First-principles data

Task: estimate the HISS+SOC result for Ga4 N1 P2 Sb1 (Pmm2) (remark: doubtful).
Answer: theoretical minimum direct energy gap 0.222 eV